Computed values

| formula | system | method | remark | result |
|---|---|---|---|---|
| α-cristobalite SiO2(101) with 4.9 F per nm² | ligand transfer F* + SiCl4 → Cl* + SiFCl3, which hands Cl to a top Si atom (originally bonded to 3 O and 1 F), 1.63 nm² cell | ωB97M-V//r2SCAN+rVV10 with a CCSD(T) cluster correction | r2SCAN+rVV10 missed its lab check on barriers | E(TS) − E(adsorbed state) 2.33 eV; transition state energy with respect to the separated reactants 1.96 eV; activation energy of the reverse reaction, measured from the adsorbed products 2.35 eV; overall barrier including desorption (largest rise from any state to a later one) 2.33 eV |
| Si0.5Ge0.5(100)-(2×1), with one H on each dimer atom | etch step (*Si)2SiF2 + HF(g) → (*Si)SiF3 + *SiH (HF breaking the Si-Si back bond; once the site has reacted with 1 HF), at the Si that starts bonded to F at 1.60, F at 1.61, Si at 2.34 and Si at 2.35 Å, whose 2.35 Å bond breaks, 1.22 nm² cell | r2SCAN+rVV10 | this method missed its lab check on barriers; a lower path may exist; one random arrangement of the alloy | E_act (adsorbed reactants → TS) 1.53 eV; TS energy relative to isolated reactants 1.21 eV; reverse barrier 2.51 eV |
| surface-fluorinated monoclinic ZrO2(-111) (F coverage: 18.0 atoms/nm²) | ligand transfer F* + AlCl(CH3)2 → CH3* + AlFCl(CH3), which hands CH3 to a top Zr atom (originally bonded to 5 F and 3 O), 1.33 nm² cell | rev-vdW-DF2//r2SCAN+rVV10 | r2SCAN+rVV10 missed its lab check on barriers; a higher saddle may lie on the way; a lower path may exist; the barrier may be largely the molecule's release from another site; the starting site has a lower form; the surface is metastable, as it has a lower form | E(TS) − E(adsorbed state) 1.28 eV; transition state energy with respect to the separated reactants 0.09 eV; activation energy of the reverse reaction, measured from the adsorbed products 0.93 eV; overall barrier including desorption (largest rise from any state to a later one) 1.55 eV |
| β-Si3N4(0001) with NH2 and NH coverages of 6.0 and 6.0 nm⁻² | etch step (*N)2(*NH)ZrF + HF(g) + H2O(g) → (*N)2ZrF2···*NH2 + H2O(g) (HF adding across the Zr-N back bond (to *NH), with H2O as the proton's relay; Zr in place of the reacting Si atom; the site also has a dative bond to *NH), 1.50 nm² cell | rev-vdW-DF2//r2SCAN+rVV10 | r2SCAN+rVV10 missed its lab check on barriers | E_act (adsorbed reactants → TS) 0.39 eV; TS energy relative to isolated reactants -0.80 eV; activation energy of the reverse reaction starting from the adsorbed products 1.04 eV |
| chlorine-passivated silicon (001) surface with 2×1 periodicity | reaction GeH4(g) + Cl* → H* + GeH3Cl(g) (exchange with a surface group; the two bonds swap partners) at a surface Si atom, 2.36 nm² cell | r2SCAN+rVV10 | not checked against measurements | barrier height referenced to the adsorbed state 1.62 eV; ETS relative to separated reactants 1.51 eV; reverse reaction barrier relative to the adsorbed product state 1.25 eV; overall energy barrier including desorption (largest rise from any state to a later one) 1.62 eV |
| non-crystalline HfO2 with 6.7 surface OH groups per square nanometer | reaction GeH4 → GeH3* + H* (with the H going to the surface's O), 1.19 nm² cell | ωB97M-V//r2SCAN+rVV10 | r2SCAN+rVV10 missed its lab check on barriers; one patch of a glass that a learned potential made; other bonds change too | surface reaction barrier starting from the adsorbed state 1.10 eV; ETS relative to the separated reactants 0.64 eV |
| bare TiN(100) surface | reaction BuSH → SH* + C4H9* (BuSH = butanethiol), 1.16 nm² cell | r2SCAN+rVV10 | this method missed its lab check on barriers | surface reaction barrier starting from the adsorbed state 0.97 eV; ETS relative to the separated reactants -0.10 eV |
| Cu(100) bearing 1.0 terrace F per nm² | etch step *Cu + *F → CuF(g) (the Cu is an adatom, and takes F from the terrace), 1.01 nm² cell | RPBE//r2SCAN+rVV10 | not checked against measurements; a higher saddle may lie on the way | activation energy 0.21 eV; activation energy of the reverse reaction, measured from the adsorbed products 0.19 eV; overall barrier including desorption (largest rise from any state to a later one) 2.03 eV |
| otherwise H-covered 4H-SiC(0001) with bilayer steps | reaction BH3(g) → BH2* + H* (dissociative adsorption) at two neighbouring atoms of a step's edge (bare C and bare C), 2.62 nm² cell | r2SCAN+rVV10 | this method missed its lab check on barriers; a spin crossing wasn't calculated | barrier height referenced to the adsorbed state 0.11 eV; ETS relative to separated reactants -0.70 eV; reverse barrier 3.66 eV |
| bare InN(11-20) surface | reaction Si (adatom) + In (top layer) → Si (top layer) + In (adatom) (an adatom's exchange into the top layer), 1.40 nm² cell | rev-vdW-DF2//r2SCAN+rVV10 | not checked against measurements | activation energy 0.07 eV; reverse barrier 2.40 eV |
| pristine wurtzite ZnO(10-10) | reaction SiMe3(NMe2) → SiMe3* + NMe2* (dissociative adsorption), 1.34 nm² cell | HSE06-D3(BJ)//r2SCAN+rVV10 | r2SCAN+rVV10 missed its lab check on barriers | barrier height referenced to the adsorbed state 0.67 eV; ETS relative to separated reactants -0.98 eV |
| W (110), bare | reaction [C4H10O3Si]H* + MoCl5 → [C4H10O3Si]MoCl4* + HCl at a full inhibitor layer of butyltrihydroxysilane (bound by Si(nBu)(OH)3 → SiC4H11O3* + ½ H2; 5.4 per nm²), 1.48 nm² cell | r2SCAN+rVV10 | not checked against measurements; from a constrained structure, not a true saddle; the adsorbed precursor is ionized, so this holds only at about one per cell | surface reaction barrier starting from the adsorbed state 2.34 eV |
| Al(111) bearing 0.9 terrace I per nm² | etch step *AlI + *I → AlI2(g) (the Al is an adatom, and takes I from the terrace), 1.10 nm² cell | RPBE//r2SCAN+rVV10 | not checked against measurements; the saddle may be that of another motion | activation energy 0.02 eV; activation energy of the reverse reaction, measured from the adsorbed products 0.25 eV |
| (010) facet of YF3 | ligand transfer F* + AlCl(CH3)2 → CH3* + AlFCl(CH3), which hands CH3 to a top Y atom (originally bonded to 8 F), 1.66 nm² cell | ωB97M-V//r2SCAN+rVV10 | r2SCAN+rVV10 missed its lab check on barriers; a higher saddle may lie on the way; a lower path may exist | E(TS) − E(adsorbed state) 1.51 eV; transition state energy with respect to the separated reactants -0.05 eV; activation energy of the reverse reaction, measured from the adsorbed products 1.13 eV; overall barrier including desorption (largest rise from any state to a later one) 2.52 eV |
| amorphous Al2O3 with 7.2 OH per nm² | reaction C2H6ClOSi* + H* → C2H7ClOSi at a full inhibitor layer of dichlorodimethylsilane (bound by SiMe2Cl2 + H* → SiC2H6Cl* + HCl; 3.6 per nm²), 1.11 nm² cell | HSE06-D3(BJ)//r2SCAN+rVV10 | r2SCAN+rVV10 missed its lab check on layers' densities and losses; one patch of a glass that a learned potential made; the slab has a lower form | activation barrier 0.71 eV; reaction energy excluding product desorption 0.64 eV; reaction energy ΔE, products fully separated 1.51 eV; byproduct desorption energy, E_des 0.87 eV |
| bare Ge(100)-p(2×2) buckled-dimer surface | etch step NF3(g) → F (on 1 Ge) + NF2 (on 1 Ge) (NF3 breaking its N-F bond), 1.28 nm² cell | rev-vdW-DF2//r2SCAN+rVV10 | not checked against measurements | E(TS) − E(adsorbed state) 0.10 eV; transition state energy with respect to the separated reactants -0.08 eV; reverse barrier 2.85 eV; max_(i<j) (Ej − Ei) along the reaction path 0.10 eV |